Simulation summary

| Crystal | Space group | Case | Functional | Remark | Surface energy per unit area [J m-2] |
|---|---|---|---|---|---|
| In3PAsSb | Cm | (010) surface, 8.7 Å film | PBEsol+D3 | doubtful: it includes the strain energy of another functional's geometry | 0.66 |
| δ-H<sub>2</sub>Ti(1 1 1) surface | Fm-3m | slab thickness = 12.8 Å | GGA-PBEsol | doubtful: it includes the strain energy of another functional's geometry | 1.59 |